Simulation summary

According to TASK on r2SCAN geometries, Si-substituted cubic BN (F-43m) ([Si] = 5.3×10²¹ cm⁻³, 6.25% of B sites) (regularly spaced neutral dopants, constrained to the pristine r2SCAN cell, no SO coupling) (remark: the same calculation in HSE06 missed its lab check) has a calculated dopant-induced band-gap change ΔEg between host-derived band edges of -0.385 eV. According to r2SCAN, an O atom (bonded to 1 In, 2 Ga and 1 Zn; 3.19 Å from the defect) at interstitial H (charge -1; as H on metal; nearest metals Zn at 1.9 Å, In at 1.9 Å, Zn at 2.2 Å, Zn at 2.5 Å and Zn at 3.2 Å) in amorphous In-Ga-Zn oxide (In:Ga:Zn = 1:1:4) (remark: such values missed their lab check; a learned potential made the glass; usually not the lowest form at this charge; includes a lasting rearrangement of the glass) has a ¹⁷O quadrupolar coupling constant C_Q of 2.76 MHz and a quadrupolar asymmetry of 0.12. At the DD-PBE0 on HSE06 geometries level, the complex formed by a substitutional B impurity at the Al site and a substitutional Sc impurity at the Al site in AlN (aluminum nitride) (charge +1, spin 1/2, about Cs symmetry, nucleus: Sc with 4 N at 2.03 to 2.12 Å, part of the defect, 3.01 Å from the atom with the most spin) (remark: not checked against measurements) shows a ⁴⁵Sc quadrupolar coupling constant CQ of -11.6 MHz. According to B3LYP-D4/C-PCM with no outer waters, [Fe(H3SiO4)(OH)(H2O)4](aq) (octahedral, quintet, ligand bound by 1 O, protonated at O ×3; ligand, in any protonation state: silicate) has a bond distance R(Fe–O) to the ligand of 2.130 angstrom, a Fe–OH bond length of 1.992 angstrom, a r_min(Fe–O_water) of 2.201 angstrom and a largest Fe–Ow bond distance of 2.313 angstrom. At the transition-state theory with Eckart tunneling on ωB97M-V//ωB97X-D3(BJ) level, the gas-phase ligand substitution of VCl4 with SiH3N(CH3)2, giving V(N(CH3)2)Cl3 and releasing SiH3Cl (remark: not checked against measurements) shows a decadic logarithm of the fraction of reactive collisions in the infinite-pressure limit at 100 °C of -9.8, a decadic logarithm of the fraction of reactive collisions in the infinite-pressure limit at 200 °C of -9.1, a decadic logarithm of the fraction of reactive collisions in the infinite-pressure limit at 300 °C of -8.6 and a decadic logarithm of the fraction of reactive collisions in the infinite-pressure limit at 400 °C of -8.2. At the DD-RSH-CAM level, a substitutional Re impurity at the Zr site in ordered Hf0.5Zr0.5O2 (P-1) (ordered alloy) (remark: spin-orbit coupling matters here, and is left out; less sure for a partly filled d or f shell; an unsure finite-size correction) shows an E(4-/5-) - E_VBM of 5.81 eV and an E_CBM - E(4-/5-) of 0.72 eV. According to harmonic transition-state theory on RPBE//rev-vdW-DF2, the reaction Ir(CH2CHCHCH2)(Cp)* → Ir(Cp)* + CH2CHCHCH2* on Ir(211) precovered with 7.7 O per nm² (1.82 nm² cell) (remark: may be too fast, as any rise to the separated fragments isn't counted; the reactant is unbound in this method, so this means little) has a log10 k_fwd (s⁻¹) at 200 °C of 3.3, a log10 k_fwd (s⁻¹) at 300 °C of 5.0 and a log10 k_fwd (s⁻¹) at 400 °C of 6.1. According to r2SCAN+rVV10, the reaction Si-O + CH3OH → Si-OCH3 + H-O of one molecule with one Si-O bond in SiO2 glass with six Si atoms per OH group (represented by Si36O75H6) (one bond selected for low ETS, r = 1.63 Å, CN(attacked Si) = 4 O, CN(leaving O) = 2 Si, θ(Si–O–Si) = 136°) (remark: the glass is a bond-switching model; other bonds change too) has a zero-point energy correction to the pre-reaction complex energy (relative to the free gas and the empty glass) of 0.09 eV. At the DD-r2SCAN level, the complex formed by a substitutional Al impurity at the Y site and interstitial O in cubic yttria (Ia-3) (most stable geometry for each charge state) (remark: not checked against measurements) shows a relaxation volume ΔV_rel of the +2 charge state, Fermi energy at the valence band edge of -4.1 Å³, a relaxation volume for q = +2, EF at the CBM of 5.2 Å³, a (dE_f/dε_∥)_min over orientations, (001) biaxial strain, tension positive, q = +2, EF = E_VBM of -40 meV/%, a maximum dE_f/dε over defect orientations for biaxial tensile strain in the (001) plane, q = +2, EF at the VBM of 184 meV/%, a strain sensitivity of the defect formation energy under [110] uniaxial tensile stress, signed minimum over orientations (q = +2, Fermi level at VBM) of -40 meV/% and a strain coefficient of the formation energy (tension positive) for uniaxial loading along [110] with free lateral relaxation, most positive over orientations, charge +2, Fermi level at EV of 103 meV/%. At the rev-vdW-DF2//r2SCAN+rVV10 level, the etch step (*Si)3SiH + Br(g) → (*Si)3Si• + HBr(g) (Br• taking H) on Si(111) with a single hydrogen atom chemisorbed on each first-layer silicon atom (simulation cell of 1.15 nm²) (remark: not checked against measurements; the product is barely a minimum) shows an energy required to desorb the volatile reaction product of 0.36 eV. According to RPBE on rescaled r2SCAN geometries, a free-standing 0.85 nm diameter [2-1-10] nanowire of Al3Ir (P63/mmc) (longitudinal transport at 300 K, one 16-atom Al12Ir4 unit per period) (remark: not checked against measurements; partly reconstructed from the ideal cut) has a ballistic conductance for a Fermi level shift of -0.2 eV of 1.53 G₀, a ballistic conductance for a Fermi level shift of -0.1 eV of 2.53 G₀, a ballistic conductance for a Fermi level shift of +0.1 eV of 4.60 G₀ and a ballistic conductance for a Fermi level shift of +0.2 eV of 4.56 G₀. According to HISS, a Se vacancy with added 2 F near the interface of amorphous Al2O3 on monolayer WSe2 (1.6 Å into the monolayer WSe2 from interface 1) (remark: one site in one model; a metastable level in HSE06; the passivant doesn't stay bonded at the defect; includes a wider rearrangement of the stack; the same calculation in HSE06 missed its lab check) has an E(-1/-2) − Ev, 1L-WSe2 of 1.72 eV. According to PBEsol, wurtzite AlN with Mg on 16.7% of the cation sites and Si on 16.7% of the cation sites ((0001) film at +3% biaxial strain, one quasi-random Al32Mg8Si8N48 cell, uniform polarization reversal through the layered hexagonal structure) (remark: not checked against measurements) has a transition-state energy for polarization switching, relative to the initial polar state of 202.9 meV per formula unit, a relative energy of the reversed state (initial state = 0, dopants not redistributed) of 0.9 meV per formula unit and a switched charge density along c divided by two (Ps) of 118.7 μC/cm². At the RPBE//rev-vdW-DF2 level, dissociation of adsorbed cyclo[CH2CH2CH2CH2CH2] into cyclo[CH2CH2CH2CH2CH]* and H* on Si/Ti-terminated Ti5Si3(0001) (remark: the program warned about an electronic state; the reactant is unbound in this method, so this means little) shows a forward barrier Ea,fwd, referenced to the adsorbed reactant of 0.28 eV. At the r2SCAN+rVV10 level, the etch step (*Ge)(*GeH)2GeBr + Br2(g) → (*GeH)2GeBr2 + *GeBr (Br2 breaking the Ge-Ge back bond) on Ge(110) terminated with one H per outermost Ge atom (surface area of 1.36 nm² per cell) (remark: not checked against measurements) shows a reactant adsorption energy before reaction (negative means binding) of -0.39 eV and an energy of reaction, separated reactants to product of -1.38 eV. At the rev-vdW-DF2 level, an ordered monolayer of the alkyne C20H38 (R-C≡CH → RCC* + ½ H2, R = octadecyl) on uncoated TiN(100) substrate (areal density 3.2 nm⁻², 2-molecule supercell) (remark: this kind of calculation missed its lab check) shows a coating thickness t (highest atom of the surface before coating to highest atom of the monolayer, H ignored) of 15.1 angstrom. At the TASK on r2SCAN geometries level, 1.4×10²¹ cm⁻³ Mg-doped GaAlAs2 (P-4m2 host, Ga-site dopant fraction 12.5%) (neutral dopants arranged periodically in an ordered alloy, fixed undoped r2SCAN cell, without spin-orbit interaction) (remark: the same calculation in HSE06 missed its lab check) shows an optical effective mass m*_opt (undoped host, rigid bands, same hole concentration) of 0.503 m_0 and an unscreened plasma energy of the undoped host in the rigid-band approximation at the same hole concentration of 1.94 eV. According to HSE06, an O atom (bonded to 2 Si at 1.67 to 1.68 Å and 1 Hf at 2.38 Å; 2.6 Å from the defect's centre; 1.5 Å into the amorphous SiO2 from the interface) at interstitial H (charge -1; 1.8 Å into the amorphous SiO2 from the interface) in a stack of a-HfO2 on a-SiO2 (remark: one small model of the interface) has an O IAO charge (ground state) of -0.88 e. At the LAK with a full core hole on r2SCAN geometries level, an O atom (neighbours Ga at 1.84 Å (which has 4 O), Ga at 1.87 Å (4 O), Zn at 1.93 Å (4 O)) in amorphous Ga-Zn oxide (Ga:Zn = 2:1) (defect-free, quenched sample 5, 1 eV broadening, energy scale calibrated to ZnO's measured peak) (remark: such values missed their lab check; a learned potential made the glass) shows an oxygen K-edge XAS onset (0.25 Mb cross-section threshold) of 532.53 eV, an O K-edge XAS centroid (528–548 eV) of 538.80 eV, a position of the 1st of 2 absorption peaks at the O K edge of 534.0 eV and an absorption peak position E_peak at the O K edge (peak 2 of 2) of 537.9 eV. At the r2SCAN+rVV10+SOC level, CH3 on Se's site in free-standing monolayer 2H-MoSe2 (remark: the same atoms are lower as another defect; such values missed their lab check) shows an E(1+/0) - E_VBM of 0.73 eV, an E_CBM - E(1+/0) of 0.73 eV, a (+1/0) charge transition level relative to the vacuum level of -4.75 eV, an E(0/1-) - E_VBM of 1.54 eV, an E_CBM - E(0/1-) of -0.08 eV and a (0/-1) charge transition level relative to the vacuum level of -3.94 eV. According to harmonic transition-state theory on RPBE//rev-vdW-DF2, the reaction cyclo[C(CH3)(Si)CHCHCHCH]* → (MeCp)* + Si* on Si-terminated HfSi(210) (axes b < c < a) (remark: the barrier may be too low, as DFT didn't follow the whole path) has a log10 k_fwd (s⁻¹) at 200 °C of 11.5, a log10 k_fwd (s⁻¹) at 300 °C of 11.8, a log10 k_fwd (s⁻¹) at 400 °C of 12.0 and a lg(k_rev/s⁻¹) at 300 °C, site-normalised, unit coverages of 4.5. At the ωB97M-V//r2SCAN+rVV10 level, the reaction O-H* + Ta(NtBu)(NEt2)3 → O-Ta(NtBu)(NEt2)2* + HNEt2 (first ligand exchange) on hydroxylated α-Al2O3(0001) with 15.3 bridging OH/nm² (A = 1.37 nm² per surface cell) (remark: not checked against measurements; includes a rearrangement after desorption) shows an energy cost of desorbing the gaseous product from the surface of -0.60 eV. According to optB86b-vdW on r2SCAN geometries, Pd on N's site in HfN (Fm-3m) (remark: not checked against measurements) has a solution energy of Pd relative to bulk Pd and N2 of 6.45 eV. At the rev-vdW-DF2 level, subsurface interstitial O under the stepped Rh(211) surface (the most weakly bound atom of an adsorbed layer of 5.6 O atoms/nm² (4 per cell), with the others left on the surface, most stable site up to 2.15 Å deep) shows a lowest of the three vibrational frequencies of O (host atoms fixed) of 494 1/cm, an O vibrational frequency (second highest of three modes, frozen lattice) of 534 1/cm and a highest of the three O normal-mode frequencies in a rigid host of 588 1/cm. At the ωB97X-D3(BJ) level, the transition state of the gas-phase protolysis CrO2Cl2 + (CH3)2NNH2 → CrO2(CH3N(CH3)NH)Cl + HCl (singlet path) shows a magnitude of the imaginary vibrational frequency of 142 1/cm and a sum of Hirshfeld charges on the atoms of the first reactant of -0.43 e. At the ωB97M-V/SMD//B3LYP-D4 level, TS2 of the aqueous SiH2(OH)-GeH3 + H2O reaction assisted by NH3 (Si–Ge cleavage, cluster model of SiGe) (3 further explicit waters, etchant at 1 mol/L, associative path; at this point: Si-Ge breaks) shows a Si–Ge(leaving group) Wiberg bond index of 0.39, an IAO charge on the central Si atom of 1.23 e and an IAO atomic charge on the departing Ge atom of -0.24 e. According to LAK on r2SCAN geometries, an O atom (bonded to 2 In and 2 Ga; 3.89 Å from the defect) at interstitial H (charge +1; as a hydroxyl; nearest metals Ga at 2.3 Å, Ga at 2.5 Å, In at 2.8 Å, Ga at 2.8 Å and In at 3.3 Å) in amorphous In-Ga-O with In:Ga = 1:5 (remark: such values missed their lab check; a learned potential made the glass; includes a lasting rearrangement of the glass; the sign means little, as η is near 1) has a ¹⁷O quadrupolar coupling constant C_Q of 2.62 MHz. At the HSE06 on r2SCAN geometries level, an O atom (bonded to 3 Zn; to 4 Zn without the defect; 1.56 Å from the defect) at interstitial H (charge +1; as a hydroxyl; nearest metals Zn at 2.4 Å, Zn at 2.5 Å, Zn at 2.5 Å, Zn at 2.6 Å and In at 2.7 Å) in amorphous In-Zn oxide (In:Zn = 1:5) (remark: such values missed their lab check; a learned potential made the glass; the sign means little, as η is near 1) shows a ¹⁷O quadrupolar coupling constant C_Q of -3.30 MHz. At the r2SCAN+rVV10 on rev-vdW-DF2 geometries level, an ordered monolayer of the amine C4H11N (R-NH2 → RNH2*, R = butyl) on pristine (110) facet of Ta (areal density 3.72 nm⁻², 2-molecule supercell) (remark: this kind of calculation missed its lab check; such changes were mostly too negative) shows a work function change upon coating of -2.77 eV. At the one-shot HSE06 on r2SCAN+rVV10 orbitals and geometries level, a free-standing (110) slab of zinc blende (F-43m) GaN, 10 cation layers thick (4.5 × 4.5 × 4.5 Å cell setting, 2×2 lateral supercell, uptake of 6 H2O per 57 Å² of each surface) (remark: not checked against measurements; some molecules are loosely bound and turn easily; sensitive to the arrangement of H) shows an ionization energy shift with respect to the bare film (referenced to the bulk band edge, average of both faces) of -0.94 eV. At the PBEsol ΔSCF on r2SCAN+rVV10 geometries level, a C atom (in CH3; bonded to 3 H, and to Ti of the surface) of the adsorbed product of the step InMe3 → InMe2* + Me* on clean rutile-TiO2(110) slab (adsorbate coverage of 0.87 per nm²) (remark: not checked against measurements; the product may have lower forms) shows a C 1s BE shift relative to C coordinated to 3 H and one In in trimethylindium (TMI) vapor of -0.94 eV. According to ωB97X-D3(BJ), the TS for ligand exchange between RhH(CO)4 and SiH3N(CH3)2 in the gas phase giving Rh(N(CH3)2)(CO)4 + SiH4 (along the singlet reaction coordinate) has a magnitude of the imaginary vibrational frequency of 163 1/cm, a r_C–N (extra reactant–reactant bond) of 2.28 angstrom, a C-N Mayer bond order (extra bond between the reactants) of 0.17 and a sum of Hirshfeld charges on the atoms of the first reactant of 0.21 e.